Calculations on zirconium nitride (Fm-3m) (in tension along [100], other stresses relaxed) with DFT-r2SCAN yield a distance between the Zr-N neighbours that the load stretches most (at 0% tensile strain) of 2.293 Å, a distance between the Zr-N neighbours that the load stretches most (at 1% tensile strain) of 2.316 Å, a distance between the Zr-N neighbours that the load stretches most (at 2.5% tensile strain) of 2.350 Å, a distance between the Zr-N neighbours that the load stretches most (at 5% tensile strain) of 2.408 Å and a distance between the Zr-N neighbours that the load stretches most (at 7.5% tensile strain) of 2.465 Å.